Mg2Au4Se5S3 (P1, no. 1)
functional: optPBE-vdW
remark: doubtful: it includes the strain energy of another functional's geometry
energy of mixing from MgAu2Se4 and MgAu2S4 in the I41/a structure: 2.204 meV/atom